First-principles data

Cu$_4$Zn$_2$Si$_2$SeS$_7$ (Pm, monoclinic) | TM (remark: doubtful: it includes the strain energy of another functional's geometry) | mixing enthalpy with respect to Pmn21 Cu$_2$ZnSiS$_4$ and Pmn21 Cu$_2$ZnSiSe$_4$: 4.157 meV atom⁻¹